When LaScNi$_{4}$Ga$_{2}$ (P$\bar{6}$m2) is calculated with DFT-r2SCAN, the electronic DOS at the Fermi energy is 0.53 per eV per atom.
We ran DFT-r2SCAN on Rh$_{4}$Pt$_{3}$Sn (C2/m) and found that its electronic DOS at the Fermi energy is 1.44 per eV per atom.